Simulation summary

When Sn2GeSiO8 in Pmmm is calculated with r²SCAN (remark: doubtful: it includes the strain energy of another functional's geometry), the excess enthalpy over a mechanical mixture of Pmmm Ge3SiO8 and Pmmm Sn3SiO8 is -3.760 meV per atom.
When SnGe2SiO8 in Pmmm is calculated with rigid-ion Morse (force field) (remark: doubtful: the cell and its end members may not have kept one structure), the excess enthalpy over a mechanical mixture of Pmmm Ge3SiO8 and Pmmm Sn3SiO8 is 37.35 meV per atom.